Formula; Symmetry; System; Method; Result
cubic MgErIr4; F-43m; -; HSE06; "electronic density of states near the Fermi level (within about 0.2 eV) 0.662 states/eV per atom; spin polarization near EF 15.73 %; maximum spin magnetic moment on a single atom 3.027 Bohr magnetons"
WPd8; I4/mmm; +3.6% shear strain between [100] and [001]; GFN1-xTB (tight binding); "strain energy 3.671 meV atom⁻¹; tangential stress 2.075 GPa"
rhombohedral Ge3Si4C3; R3m; under 4.5 GPa; r²SCAN; "length of lattice vector a 3.384 Å; unit-cell edge length c 43.73 Å; crystal density 4.208 g/cm³; mean nearest-neighbour distance 1.974 Å; shortest Ge–X distance (X in the first shell) 2.058 Å; d_max from Ge to its first coordination shell 2.385 Å"
rhombohedral TlRhS2; R3m; -; PBEsol; calculated E_gap 0.00 eV